Simulation summary

## trirutile nickel tantalate, Fe_Ni, 1/4 substitution
GGA-PBEsol results
net spin moment of the cell: 10 μB
largest spin moment on one atom: 3.615 μB

## CuSiO3 (Pmma), Mo substituting for Cu, 1 in 6
rVV10 results
remark: not the ground state; doubtful: the moment doesn't fit the electron count, so bands are partly filled on this k-mesh
net spin moment of the cell: 6.755 μB
largest spin moment on one atom: 1.668 μB

## BiLuBa2O6 (C2/m, #12), neutral V_Ba, periodic cell with 30 atoms
DFT-LDA results
net spin moment of the cell: 1.999 μB
largest spin moment on one atom: 0.149 μB

## CaCsSbCl6 (P312, #149), neutral V_Cl, periodic cell with 27 atoms
GGA-PBEsol results
net spin moment of the cell: 1 μB
largest spin moment on one atom: 0.372 μB

## ilmenite-type zinc metastannate (R-3, #148), Cd_Sn, doped with 12.5% cadmium
GGA-PBEsol results
net spin moment of the cell: 2 μB
largest spin moment on one atom: 0.203 μB

## RuLaBa2O6 (R-3, #148), S_O, 1/18 substitution
r2SCAN+rVV10 results
remark: not the ground state
net spin moment of the cell: 9 μB
largest spin moment on one atom: 1.795 μB

## Zn3LaN3 (P63/mmc, #194), Cu_Zn (4-fold site), 1/18 substitution
WC results
remark: doubtful: the moment doesn't fit the electron count, so bands are partly filled on this k-mesh
net spin moment of the cell: 0.505 μB
largest spin moment on one atom: 0.123 μB

## cubic magnesium germanide, Ni_Mg, 1/32 substitution
GGA-PBEsol results
remark: doubtful: the moment doesn't fit the electron count, so bands are partly filled on this k-mesh
net spin moment of the cell: 0.889 μB
largest spin moment on one atom: 0.448 μB

## FeLa2LiO6 (R-3, #148), Be_Fe, 1/4 substitution
GGA-PBEsol results
remark: not the ground state; doubtful: the cell isn't fully relaxed
net spin moment of the cell: 6.487 μB
largest spin moment on one atom: 2.206 μB

## RhMgF6 (R-3, #148), Bi_Rh, 1/4 substitution
EV93 results
remark: doubtful: the moment doesn't fit the electron count, so bands are partly filled on this k-mesh
net spin moment of the cell: 2.848 μB
largest spin moment on one atom: 0.662 μB

## L12 FeNi3 (Pm-3m, #221), Ta_Ni, 1/24 substitution
mTASK results
remark: doubtful
net spin moment of the cell: 41.05 μB

## K2SCl6 (Fm-3m), neutral Cl vacancy, 36-atom cell
GGA-PBEsol results
net spin moment of the cell: 0.999 μB
largest spin moment on one atom: 0.346 μB

## cesium octahydrotriborate (CsB3H8) (Cmcm, #63), neutral V_Cs, periodic cell with 72 atoms
DFT-LDA results
net spin moment of the cell: 0.980 μB
largest spin moment on one atom: 0.078 μB

## AgAlS2 (P3m1), Ti substituting for Ag, 1 in 9
LDA+U results
net spin moment of the cell: 2.927 μB
largest spin moment on one atom: 1.574 μB

## Al6Ni3Co2Ru (P2/m, #10), In_Al (site 2 of 3), doped with 8.33% indium
r²SCAN results
remark: doubtful
net spin moment of the cell: 2.254 μB

## rhombohedral perovskite AlBiO3, Ta_Bi, 1/8 substitution
rSCAN results
net spin moment of the cell: 2 μB
largest spin moment on one atom: 1.241 μB

## Sc4Y3N7 (Immm, #71), C_N (site 3 of 4), 1/14 substitution
r²SCAN results
net spin moment of the cell: 0.999 μB
largest spin moment on one atom: 0.571 μB

## Zn5Cd5S8Se2 (Cm, #8), Bi_Se (site 2 of 2), 1/4 substitution
DFT-LDA results
remark: doubtful
net spin moment of the cell: 0.333 μB
largest spin moment on one atom: 0.163 μB

## Ga8TeSe5S2 (P1, #1), Ge_Ga (site 6 of 8), 1/16 substitution
HSE06+D3(BJ) results
remark: doubtful
net spin moment of the cell: 0.500 μB
largest spin moment on one atom: 0.047 μB

## Mg2PbMnO6 (R3), Sb substituting for Pb, 1 in 4
r²SCAN results
net spin moment of the cell: 13 μB
largest spin moment on one atom: 2.918 μB

## beta2-ThNa2F6, neutral V_F (12-fold site), periodic cell with 27 atoms
GGA-PBEsol results
net spin moment of the cell: 1 μB
largest spin moment on one atom: 0.108 μB

## BaMnCO3F2 (P63/m), N substituting for O, 1 in 18
r2SCAN+rVV10 results
net spin moment of the cell: 29 μB
largest spin moment on one atom: 4.308 μB

## ZnCs2P2Se6 (P-1, #2), Cl_Se (site 1 of 6), 1/24 substitution
N12 results
net spin moment of the cell: 1.008 μB
largest spin moment on one atom: 0.182 μB

## AgRuF6 (P-31c, #163), O_F, doped with 2.78% oxygen
DFT-LDA results
remark: doubtful: the moment doesn't fit the electron count, so bands are partly filled on this k-mesh
net spin moment of the cell: 16.67 μB
largest spin moment on one atom: 1.883 μB

## NiLa2Ba2Te2O12 (R-3, #148), neutral La_Te, periodic cell with 38 atoms
r2SCAN+rVV10 results
net spin moment of the cell: 1 μB
largest spin moment on one atom: 1.688 μB

## ZnAgCr4Se8 (I-4m2, #119), Bi_Se (next to 1 Ag and 3 Cr), 1/16 substitution
HISS results
net spin moment of the cell: 25.01 μB
largest spin moment on one atom: 3.351 μB

## LN-type zinc metatitanate, P_O, 1/24 substitution
GGA-PBEsol results
net spin moment of the cell: 1 μB
largest spin moment on one atom: 0.339 μB

## SnAl6ZnN8 (P-42m, #111), Pb_Al (site 3 of 3), 1/12 substitution
r²SCAN results
remark: doubtful: the moment doesn't fit the electron count, so bands are partly filled on this k-mesh
net spin moment of the cell: 0.778 μB
largest spin moment on one atom: 0.131 μB

## SiO2 (Ibam), Ir substituting for Si (site 1 of 2), 16.7% Ir
WC results
net spin moment of the cell: 1 μB
largest spin moment on one atom: 0.388 μB

## ordered Ge1.5Si1.5N4 (Cc, #9), neutral V_N (site 6 of 8), periodic cell with 28 atoms
GGA-PBEsol results
net spin moment of the cell: 1 μB
largest spin moment on one atom: 0.085 μB

## monoclinic yttrium niobate, Hf_Y, 1/8 substitution
r2SCAN+D3(BJ) results
net spin moment of the cell: 1 μB
largest spin moment on one atom: 0.211 μB

## chalcopyrite copper aluminum diselenide, Ru_Al, 1/10 substitution
r²SCAN results
net spin moment of the cell: 1 μB
largest spin moment on one atom: 0.732 μB